Computed values

HSE predicts that W on Hf's site next to interstitial H in monoclinic HfO2 [P21/c] (net spin 2 μB at charge +1 and 1 μB at charge 0, in a metastable form at charge +1) (remark: a lower electronic state was found; the carrier changes its orbital on the way; one vibration describes it poorly; such barriers missed their lab check, and real ones can be far lower) has a Marcus capture barrier (electron capture at charge +1) of 0.01 eV. r²SCAN predicts that the point defect Mo_Al in alpha-aluminum oxide (net spin 1 μB at charge +2 and 2 μB at charge +1) (remark: such barriers missed their lab check, and real ones can be far lower) has a Marcus capture barrier (hole capture at charge +1) of 0.06 eV. HSE predicts that a Pt_Si-Ge_Si pair in silicon (net spin 0 μB at charge 0 and 1 μB at charge -1) (remark: the spin is unsure; the pair isn't bound at some charges; other motions may carry the capture; the carrier changes its orbital on the way; such barriers missed their lab check, and real ones can be far lower) has a Marcus capture barrier (hole capture at charge -1) of 1.09 eV. DD-r2SCAN gives Hf on Ga's site next to a vacancy of Ga in β-Ga2O3 [C2/m] (on the Ga site with 4 O neighbours at a mean 1.84 Å and the Ga site with 4 O neighbours at a mean 1.84 Å, net spin 2 μB at charge 0 and 1 μB at charge -1) (remark: it has rearranged away from the named sites; one charge is never the lowest (negative U); such barriers missed their lab check, and real ones can be far lower) a Marcus capture barrier (electron capture at charge 0) of 0.36 eV.